DFT results

Formula; Case; Functional; Remark; Result
otherwise clean Si(001) surface in its 2×1 reconstruction under −3.0% in-plane strain; "reaction SiH3* → SiH2* + H* (decomposition of an adsorbed fragment; the group's H moves to a surface Si atom that is three or more bonds from its site, and its Si atom bonds to a surface Si atom that is two bonds from its site) at the two atoms of one dimer (Si-SiH3 and Si-H), 2.22 nm² cell"; transition-state theory on RPBE//r2SCAN+rVV10; "r2SCAN+rVV10 missed its lab check on barriers; a state with two lone dangling bonds may have a lower, spin-polarized form"; "log10 of the rate constant in s⁻¹ at 400 °C 2.2; log10 of the rate constant in s⁻¹ at 600 °C 4.4; log10 of the rate constant in s⁻¹ at 800 °C 5.8; log10 of the rate constant in s⁻¹ at 1000 °C 6.7"
α-cristobalite SiO2(101) with 4.9 single silanols per nm²; etch step (*O)3Si(SH) + HF(g) + H2O(g) → (*O)3SiF + H2O(g) + H2S(g) (HF replacing SH, with H2O as the proton's relay), 1.63 nm² cell; transition-state theory on RPBE//r2SCAN+rVV10; r2SCAN+rVV10 missed its lab check on barriers; "base-10 logarithm of the first-order rate constant in s⁻¹ for reaction of the adsorbed reactant at 25 °C -12.6; base-10 logarithm of the first-order rate constant in s⁻¹ for reaction of the adsorbed reactant at 250 °C -2.4; base-10 logarithm of the first-order rate constant in s⁻¹ for reaction of the adsorbed reactant at 600 °C 3.0"
otherwise clean 2×1 Si0.5Ge0.5(001); reaction H* + H* → H2(g) (recombinative desorption) at the two atoms of one dimer (Si-H and Si-H), 2.46 nm² cell; transition-state theory on HSE06-D3(BJ)//r2SCAN+rVV10; "r2SCAN+rVV10 missed its lab check on barriers; one random arrangement of the alloy"; "log10 of the rate constant in s⁻¹ at 400 °C -4.1; log10 of the rate constant in s⁻¹ at 600 °C -0.1; log10 of the rate constant in s⁻¹ at 800 °C 2.5; log10 of the rate constant in s⁻¹ at 1000 °C 4.3"